La$_{3}$AgSn$_{3}$(010) (No. 63)
functional: r2SCAN meta-GGA
surface energy: 0.71 J/m2

MoSiB(010) (No. 63)
functional: r2SCAN meta-GGA
surface energy: 1.34 J/m2

CaScPd$_{2}$(102) (No. 123)
functional: r2SCAN meta-GGA
surface energy: 1.09 J/m2

alpha-Hf(10-12)
functional: r2SCAN meta-GGA
surface energy: 2.15 J/m2

DyBiTe3 (R3m), (0001) surface
functional: r2SCAN+rVV10
surface energy: 0.18 J/m2

Ga$_{5}$As$_{3}$Te$_{3}$(101) (No. 8)
functional: r2SCAN+rVV10
surface energy: 0.65 J/m2

TiPtZn$_{2}$(110) (No. 63)
functional: r2SCAN meta-GGA
remark: perhaps lowered by a distortion
surface energy: 1.49 J/m2

KSCN(101) (No. 57)
functional: r2SCAN+rVV10
surface energy: 0.31 J/m2